DFT results

| Crystal | Theory | Shortest distance from K to another atom [Å] |
|---|---|---|
| β-K₂CO₃ | DFT-r2SCAN | 2.632 |